crystal; space group; case; functional; remark; result
Ru2Co3PtAl2; Pmmm; -; r2SCAN meta-GGA; -; "density ρ 10.51 g/cc; average distance from each atom to its closest neighbor 2.528 Å; lattice constant a 3.626 Å; b-axis length 3.777 Å; lattice constant c 7.244 Å; mean bond length between the Ru site and its 12 nearest neighbours 2.599 Å"
BaMg₂O₇Si₂; No. 15; -; r2SCAN meta-GGA; -; computed VBM–CBM gap 5.4 eV
MoNb₆Pd; No. 65; -; MACE-MPA-0 (machine-learned potential); -; "G_VRH 50.68 GPa; modulus of elasticity (Hill average) 139.9 GPa; Poisson's ratio (Hill) 0.381; aggregate compressional wave velocity V_P 5.394 km s⁻¹; transverse elastic wave velocity in the polycrystal 2.369 km s⁻¹; elastic Debye temperature θ_D 306.9 K"
Mg₃S₂SeTeZn; No. 5; -; GGA-PBEsol; -; "hole conductivity effective mass (directional harmonic mean) 0.613 m₀; relative energy taking the Pmm2 atomic ordering with 57% unlike-species pairs as zero -2.680 meV atom⁻¹"
CuF₆I; No. 156; -; HSE06 hybrid DFT; -; computed VBM–CBM gap 0.0 eV
Cl₃NaSn; No. 6; -; HSE06 hybrid DFT; -; computed min. direct gap 4.365 eV
Mo₂Ta; No. 227; -; HSE06 hybrid DFT; -; density of electronic states g(E) within roughly 0.2 eV on either side of the Fermi level 0.620 states/eV per atom
tetragonal SrZrO3; I4/mcm; at 6 GPa; DD-r²SCANH; -; computed VBM–CBM gap 6.2 eV
Cd₃Se₄Te₄Zn₅; No. 160; -; PET-OMAD-S (machine-learned potential); without LO-TO splitting; highest phonon wavenumber at q = 0 (without LO–TO splitting) 222 cm⁻¹
CrMn₂Rh₁₂Ti; No. 139; -; GGA-PBEsol; -; "density of electronic states g(E) within roughly 0.4 eV on either side of the Fermi level 1.010 states/eV per atom; DOS spin polarization near E_F 25.81 %; largest single-site spin moment (m_max) 2.914 μB"
Mn3Pd11; C2/m; -; GGA-PBEsol; -; "density of electronic states g(E) within roughly 0.4 eV on either side of the Fermi level 1.056 states/eV per atom; DOS spin polarization near E_F 17.99 %; largest single-site spin moment (m_max) 3.881 μB"
C13H16Ru; P-1; at 8 GPa; r²SCAN+D3(BJ); -; "longest center-to-vertex distance in the Ru coordination polyhedron 2.221 Å; volume change -21.54 %"